Computed values

crystal & system & theory & remark & C 1s core-level binding energy (CLBE, from the surface's pre-adsorption vacuum level, aligned to one measured peak) [eV] \\
\hline
(101) face of alpha-cristobalite SiO2 carrying 4.9 hydroxyls per square nanometre as single silanols & C atom (in C4H12NSi; bonded to 3 H and N; one of 2 alike) of the adsorbed product of the step O-H* + SiMe2(NMe2)2 → O-SiMe2(NMe2)* + HNMe2, coverage 0.61 per nm² & HSE06 ΔSCF on r2SCAN+rVV10 geometries & its lab check passed, but had no case like this; the product may have lower forms & 291.28 \\